1. Ag₂HgSiTe₄ in #121: r²SCAN mass density 6.27 g/cm³, energy relative to competing phases 2 meV/atom, E_coh 2.63 eV atom⁻¹